{"compound": "MgZr3N4", "space_group": "I4/mmm, no. 139", "method": "r²SCAN", "DOS within ~0.2 eV of EF [states/eV per atom]": 0.215}
{"compound": "HfZrCoSi2", "space_group": "I-4m2, no. 119", "method": "MS0", "DOS within ~0.2 eV of EF [states/eV per atom]": 0.535, "spin polarization P close to the Fermi level [%]": 31.10, "maximum spin magnetic moment on a single atom [μB]": 1.425}